Computed values

- Au2HgSiS4 (I-42m): WC volume 22 Å³ per atom
- Ta2TiAl9 (Fmmm): MACE-MPA-0 (machine-learned potential) bulk modulus 152 GPa